Computed values

[DFT-PBEsol] (112̄0)-oriented CCr₂ surface in R3̄m, thickness t = 4.1 Å: surface energy σ = 3.69 J m-2
[r2SCAN+SOC] Au₂GaSrZn in I4̄m2, Cd at the Ga position, 1 out of 5: density of electronic states g(E) within roughly 0.4 eV on either side of the Fermi level = 0.424 states/eV per atom
[PET-OMat-S (machine-learned potential)] BeAg2SnSe4 in I-4: stiffness matrix element C44 = 22.36 GPa, Poisson's ratio from the Hill-averaged bulk and shear moduli = 0.344, polycrystalline longitudinal sound velocity = 3.669 km s⁻¹, speed of sound (shear waves, polycrystal) = 1.790 km s⁻¹, Debye characteristic temperature from elastic data = 204.3 K
[AM05] Al₃SnSr₂ in R3̄m: density of electronic states g(E) within roughly 0.4 eV on either side of the Fermi level = 0.428 states/eV per atom
[DFT (r2SCAN)] (110)-oriented Fe₂RhTi surface in F4̄3m, thickness t = 8.3 Å (remark: doubtful): workfunction = 4.53 eV
[PET-MAD-S 1.6 (machine-learned potential)] Si₁₁Sn in Pm, B at the Si position (site 6 of 11), 1 out of 22: substitution energy = 0.79 eV
[PET-MAD-S 1.6 (machine-learned potential)] C₂InSnTi₄ in P6̄m2: ΔEf = -0.83 eV/atom
[DFT (r2SCAN)] Sc2Rh6B in Fm-3m, (111) surface, 9.1 Å film: density of electronic states g(E) within roughly 0.2 eV on either side of the Fermi level = 0.896 states/eV per atom
[PBEsol+DMFT] CaF₆Mn in Fm3̄m: maximum dynamically screened moment of a d shell in the paramagnetic state = 2.950 Bohr magnetons, largest instantaneous d-shell magnetic moment = 3.099 Bohr magnetons
[DSH] Cd₂CuGaTe₄ in I4̄2m, Zn at the Cd position, 1 out of 8: calculated largest eigenvalue gap in the neighborhood of the Fermi level = 1.652 eV, calculated HOMO-LUMO gap = 1.652 eV
[DFT-PBEsol] CHfNTi in P4/mmm, neutral vacant Ti site, pure-element reservoirs, 32-atom supercell (remark: doubtful: the cell's symmetry or starting geometry may have kept it from a lower structure): energy of formation = 5.93 eV
[SCAN+rVV10] Mg₃Si₂ in P4/mbm, neutral Mg self-interstitial, 40 atoms/cell: density of electronic states g(E) within roughly 0.4 eV on either side of the Fermi level = 0.290 states/eV per atom